Simulation summary

rev-vdW-DF2 gives N<sub>2</sub>O* decomposition to N<sub>2</sub>* and O* on the (111) face of iridium carrying 3.1 acetylacetonate groups per square nanometer (1.61 nm² cell, acac: acetylacetonate) (remark: the layer has a lower arrangement that the search missed; the search may have missed a lower arrangement of the layer) a length of the breaking N-O bond in the transition state of 1.54 Å, a magnitude of the imaginary frequency at the transition state in the rigid-slab approximation of 358 1/cm, a net adsorbate charge at the transition state from Bader analysis of -0.92 e and a ΔE<sub>ZPE</sub>‡ for the forward reaction of -0.03 eV.